Computed values

## Si(100)-(2×1):F with one F on each dimer atom, etch step (*Si)SiF3 → *SiF + SiF2(g) (SiF2 leaving; once the site has reacted with 2 F2; Ge in place of one of the site's Si neighbours), 1.18 nm² slab cell
transition-state theory on rev-vdW-DF2//r2SCAN+rVV10 results
remark: r2SCAN+rVV10 missed its lab check on barriers; the products lie above the transition state
log10 of the rate constant of crossing the barrier in s⁻¹ (25 °C): -20.7
log10 of the rate constant of crossing the barrier in s⁻¹ (250 °C): -6.2
log10 of the rate constant of crossing the barrier in s⁻¹ (600 °C): 1.6